DFT results

A surface Ti atom (bonded to 8 Si, and to N of the adsorbate; 0.1 Å below the adsorbate-free surface's top heavy atom) beside reacted N2O (split into N2 (on Ti) and O (on Si and Ti)) on bare C54-phase TiSi$_{2}$(001) (adsorbed at a surface density of 0.64 × 10¹⁴ per cm²) was studied in r2SCAN on r2SCAN+rVV10 geometries (remark: the thin slab distorts; the surface is metastable, as it has a lower form; other products may be lower), where its atoms-in-molecules (AIM) charge on Ti in the ground state equals 1.28 e and its QTAIM charge of Ti in the presence of the core hole, including the hole's charge equals 0.88 e. Within r2SCAN, a Ti atom (bonded to 3 N at 2.08 to 2.11 Å; in the electrode's outer plane) in a stack of MIM structure with a monoclinic HfO$_{2}$(001) dielectric and TiN(111) electrodes (remark: one small model of the interface) is found to have a titanium net charge from Bader partitioning of the ground-state density of 1.20 e. A surface Ti atom (bonded to 5 N, and to Br of the adsorbate; level with the adsorbate-free surface's top heavy atom) beside reacted HBr (split into Br (on Ti) and H (on Ti)) on bare TiN(100) surface (adsorbed at a surface density of 0.86 × 10¹⁴ per cm²) was studied in r2SCAN on r2SCAN+rVV10 geometries (remark: other products may be lower), where its atoms-in-molecules (AIM) charge on Ti in the ground state equals 1.90 e and its QTAIM charge of Ti in the presence of the core hole, including the hole's charge equals 1.52 e. A Ti atom (in ITi; bonded to I, and to 2 O and 2 Ru of the surface) of reacted TiI4 (split into ITi (on O and Ru) and 3 × I (on Ru)) on Ru(0001)-(2×2) with 0.25 ML of O in hcp sites (adsorbed at a surface density of 0.99 × 10¹⁴ per cm²) was studied in r2SCAN on r2SCAN+rVV10 geometries (remark: other products may be lower), where its atoms-in-molecules (AIM) charge on Ti in the ground state equals 1.83 e, its QTAIM charge of Ti in the presence of the core hole, including the hole's charge equals 1.48 e and its Bader electron gain ΔN of the adsorbate in response to core ionization (overestimates the transferred charge) equals 1.26.